Simulation summary

Calculations on rock salt SnSe (Fm-3m) with vdW-DF-cx yield a mass per unit volume of 6.14 g/cc, a formation energy with respect to competing phases of 7 meV atom⁻¹ and a density of states at the Fermi level of 0.02 per eV per atom. Experimentally, SnSe (orthorhombic distorted rock salt, Pnma) has a density of 6.18 g/cm³ (300 K). Calculations on Cu2SnBr6 (P-1) with r2SCAN+rVV10 yield a mass per unit volume of 5.03 g/cc and a formation energy with respect to competing phases of 13 meV atom⁻¹.